Calculated properties

DFT-PBEsol gives triclinic HFeO2 [P-1, triclinic] (at a pressure of 6 GPa) a longest distance from H to its first shell of neighbours of 1.196 Å and a change in volume of -3.726 %.

DFT-PBEsol gives monoclinic TaVH [Cm, monoclinic] (+1% biaxial strain parallel to (001)) a longest distance from H to its first shell of neighbours of 1.959 Å and a strain normal to the (001) plane of -1.592 %.

DFT-PBE gives orthorhombic LaOH [Fddd, orthorhombic] (at a pressure of 12 GPa) a longest distance from H to its first shell of neighbours of 2.277 Å and a change in volume of -11.06 %.